DFT results

When a surface Al atom (bonded to 3 N, and to C of the adsorbate; 0.1 Å above the adsorbate-free surface's top heavy atom) beside reacted AlMe2(OiPr) (split into C4H10AlO (on Al and N) and CH3 (on Al)) on bare AlN(10-10) (coverage 0.59 per nm²) is calculated with r²SCAN on r²SCAN+rVV10 geometries (remark: other products may be lower), the Al Bader charge (ground state) is 2.37 e and the Bader charge of Al with the core hole (hole charge included) is 2.57 e.
When a F-on-O substitution next to a C-on-O substitution in α-Al$_2$O$_3$ in R$\bar{3}$c, rhombohedral (charge -3, atom: Al with 1 F at 1.89 Å, 2 O at 1.89 to 1.96 Å and 1 C at 2.07 Å, part of the defect) is calculated with r2SCAN meta-GGA (remark: leaves out electrons in basins with no nucleus), the net Bader charge on Al in the ground state is 2.22 e and the shift in the QTAIM atomic charge of Al from its value in the defect-free crystal is -0.29 e.
We ran r²SCAN on r²SCAN+rVV10 geometries on an Al atom (in AlCl; bonded to Cl, and to 3 O of the surface) of the adsorbed product of the step O-H* + O-AlCl2* → (O)2AlCl* + HCl (earlier: AlCl3 monomer binds at O-H and loses Cl as HCl) on OH-terminated amorphous InGaZnO$_4$ (6.9 OH nm⁻²) (coverage = 0.86/nm2) (remark: one small patch, and a learned potential made the glass; the surface is metastable, as it has a lower form; the product may have lower forms) and found that its Al Bader charge (ground state) is 2.45 e, its Bader charge of Al with the core hole (hole charge included) is 2.83 e and its Bader electrons gained by the adsorbate upon core-hole creation (overestimates the charge transfer) is 0.44.
When Al on Hf's site next to Y on Hf's site in HfZrO4 in Pc (polar orthorhombic phase, Hf and Zr in alternate (001) planes, charge -2, atom: Al with 6 O at 1.90 to 2.05 Å, part of the defect) is calculated with r2SCAN meta-GGA, the net Bader charge on Al in the ground state is 2.52 e.
When a surface Al atom (bonded to H and 9 Al; level with the adsorbate-free surface's top heavy atom; one of 2 alike) beside the adsorbed product of the step H2 → H* + H* (H2 dissociates at a bond to H) on clean Al(111) (coverage = 0.91/nm2) is calculated with r²SCAN on r²SCAN+rVV10 geometries (remark: the product may have lower forms), the Al Bader charge (ground state) is 0.38 e and the Bader charge of Al with the core hole (hole charge included) is -1.01 e.
We ran r²SCAN on r²SCAN+rVV10 geometries on an Al atom (bonded to 3 C, and to O of the surface) of intact adsorbed AlMe3 on β-Si$_3$N$_4$(0001) (6.0 OH/nm², 6.0 NH/nm²) (coverage = 0.67/nm2) (remark: the surface is metastable, as it has a lower form) and found that its Al Bader charge (ground state) is 2.32 e, its Bader charge of Al with the core hole (hole charge included) is 2.43 e and its Bader electrons gained by the adsorbate upon core-hole creation (overestimates the charge transfer) is 0.13.
When an added Al atom in W2N in I41/amd (having taken the site of one N, which it pushed off) is calculated with r2SCAN meta-GGA, the Bader charge on Al is 1.63 e, the magnetic moment on the Al atom is 0 μB, the relaxation volume ΔV$_{rel}$ is 21.2 Å3, the minimum Al-W distance is 2.29 angstrom and the minimum Al-N distance is 2.70 angstrom.
We ran r²SCAN on r²SCAN+rVV10 geometries on an Al atom (bonded to 3 C, and to O of the surface) of intact adsorbed AlMe3 on bare, unpassivated (101) surface of the anatase polymorph of TiO$_2$ (coverage = 0.86/nm2) and found that its Al Bader charge (ground state) is 2.33 e, its Bader charge of Al with the core hole (hole charge included) is 2.46 e and its Bader electrons gained by the adsorbate upon core-hole creation (overestimates the charge transfer) is 0.23.
We ran r²SCAN on r²SCAN+rVV10 geometries on an Al atom (in AlCl2; bonded to 2 Cl, and to 2 O of the surface) of reacted AlCl3 (split into AlCl2 (on O and Zn) and Cl (on Zn)) on hydroxylated w-ZnO(0001) with a bridging OH coverage of 5.6 nm⁻² (coverage = 0.92/nm2) (remark: the slab has an unscreened polarization field; other products may be lower) and found that its Al Bader charge (ground state) is 2.44 e, its Bader charge of Al with the core hole (hole charge included) is 2.77 e and its Bader electrons gained by the adsorbate upon core-hole creation (overestimates the charge transfer) is 0.32.